Calculated properties

crystal; system; theory; remark; BDE at 0 K [eV]
the gas-phase dissociation SO2H2 → S(O)H2 + O; -; r2SCAN-D4//ωB97X-D3(BJ); not checked against measurements; 4.49
cleavage of the NBr–H bond in gas-phase NHBr; -; PBE0-D3(BJ)//ωB97X-D3(BJ); not checked against measurements; 3.34
the gas-phase dissociation SiClI → SiCl + I; -; PBE0-D3(BJ)//ωB97X-D3(BJ); not checked against measurements; 2.98
gas-phase dissociation InMe2(NMe2) → InMe2 + NMe2; -; PBE0-D3(BJ)//ωB97X-D3(BJ); not checked against measurements; 2.54
gas-phase dissociation GeCl2(NCMe) → GeCl(NCMe) + Cl; NCMe: acetonitrile; PBE0-D3(BJ)//ωB97X-D3(BJ); not checked against measurements; 3.96
gas-phase dissociation SiH2(OtBu) → SiH2 + OtBu; -; ωB97M-V//ωB97X-D3(BJ); not checked against measurements; 3.63
cleavage of the PCl–O bond in gas-phase POCl; -; B2GP-PLYP-D3(BJ)//ωB97X-D3(BJ); not checked against measurements; 6.43
SiF3 + GeH3 dissociation channel of the isolated Si(GeH3)F3 molecule; -; ωB97M-V//ωB97X-D3(BJ); not checked against measurements; 3.42
the gas-phase dissociation MgCp → Mg + Cp; -; ωB97M-V//ωB97X-D3(BJ); not checked against measurements; 1.71
the gas-phase dissociation Mo(NtBu)Cl → MoCl + NtBu; -; B2GP-PLYP-D3(BJ)//ωB97X-D3(BJ); not checked against measurements; 4.94
the gas-phase dissociation AlHCl → AlH + Cl; -; CCSD(T)//ωB97X-D3(BJ); not checked against measurements; 3.59
gas-phase dissociation SiCpF3 → SiF3 + Cp; -; PBE0-D3(BJ)//ωB97X-D3(BJ); not checked against measurements; 3.35
the gas-phase dissociation HfHCl3 → HfCl3 + H; -; r2SCAN-D4//ωB97X-D3(BJ); not checked against measurements; 3.16
the gas-phase dissociation AsHPh → AsPh + H; -; ωB97M-V//ωB97X-D3(BJ); not checked against measurements; 2.90
cleavage of the Mg(NH2)–I bond in gas-phase MgI(NH2); -; B2GP-PLYP-D3(BJ)//ωB97X-D3(BJ); not checked against measurements; 3.49
gas-phase dissociation SnMe(OH) → Sn(OH) + CH3; -; ωB97M-V//ωB97X-D3(BJ); not checked against measurements; 2.47
cleavage of the MoCl(NH2)–Cl bond in gas-phase MoCl2(NH2); -; CCSD(T)//ωB97X-D3(BJ); not checked against measurements; 4.16
CF3 + CH3 dissociation channel of the isolated CH3CF3 molecule; parent molecule: 1,1,1-trifluoroethane; CCSD(T)//ωB97X-D3(BJ); not checked against measurements; 4.38
gas-phase dissociation GaCl2(SMe) → GaCl2 + SMe; -; ωB97M-V//ωB97X-D3(BJ); not checked against measurements; 3.24
gas-phase dissociation AlPhCl → AlPh + Cl; -; PBE0-D3(BJ)//ωB97X-D3(BJ); not checked against measurements; 3.72
Ru(C6H6)(g) dissociating to Ru(g) and C6H6(g); -; ωB97M-V//ωB97X-D3(BJ); "not checked against measurements; an atom's spin-orbit lowering may be too small"; 1.91
Pd(OH)(g) dissociating to Pd(g) and OH(g); -; CCSD(T)//ωB97X-D3(BJ); not checked against measurements; 2.34
GeCl3 + OH dissociation channel of the isolated GeCl3(OH) molecule; -; CCSD(T)//ωB97X-D3(BJ); not checked against measurements; 4.28
cleavage of the TeCl2–Cl bond in gas-phase TeCl3; -; r2SCAN-D4//ωB97X-D3(BJ); not checked against measurements; 1.92